DFT results

ScCo2BSi (I4mm); vdW-DF2; calculated band gap: 0.00 eV